DFT results

Task: estimate the WC result for CsCl-type CsH (110) in Pm-3m (film thickness 10.5 Å) (remark: doubtful: it includes the strain energy of another functional's geometry).
Answer: surface energy 0.18 J/m^2

Q: What does r2SCAN+rVV10 give for the (11-20) surface of LiCrSe2 in R-3m (3.7 Å film)?
A: The surface energy is 0.78 J/m^2.

Q: What does HSE06 give for orthorhombic Sn2AuNi (100) in Pmmn (film thickness 7.7 Å) (remark: doubtful: it includes the strain energy of another functional's geometry)?
A: The surface energy is 0.71 J/m^2.

Q: What does vdW-DF3-opt1 give for tetragonal Al2AuTi3 (110) in P4/mmm (film thickness 4.0 Å) (remark: doubtful: it includes the strain energy of another functional's geometry)?
A: The surface energy is 1.89 J/m^2.

Q: What does r2SCAN give for tetragonal PdRuZr2 (110) in P4/mmm (film thickness 6.8 Å)?
A: The surface energy is 1.61 J/m^2.

Q: What does SevenNet-l3i5 (machine-learned potential) give for orthorhombic PdYGe2 (001) in Cmcm (film thickness 4.3 Å)?
A: The surface energy is 0.81 J/m^2.

Q: What does PBEsol give for orthorhombic ZnBaOS (110) in Pca21 (film thickness 10.2 Å)?
A: The surface energy is 0.48 J/m^2.

Q: What does HSE06 give for hexagonal Co3FeSc2 (10-10) in P63/mmc (film thickness 12.6 Å) (remark: doubtful: it includes the strain energy of another functional's geometry)?
A: The surface energy is 1.62 J/m^2.

Task: estimate the SevenNet-0 (machine-learned potential) result for the (10-10) surface of Ta2AgAl3 in P63/mmc (4.5 Å film).
Answer: surface energy 1.53 J/m^2

Q: What does BEEF-vdW give for tetragonal CeSi2 (110) in I41/amd (film thickness 10.0 Å) (remark: doubtful: it includes the strain energy of another functional's geometry)?
A: The surface energy is 1.06 J/m^2.

Task: estimate the LDA result for orthorhombic ZrCuTlSe3 (110) in Cmcm (film thickness 11.0 Å) (remark: doubtful: it includes the strain energy of another functional's geometry).
Answer: surface energy 0.57 J/m^2

Q: What does PBEsol give for tetragonal Zn2Ag4Ca (100) in I4/mmm (film thickness 10.4 Å)?
A: The surface energy is 1.12 J/m^2.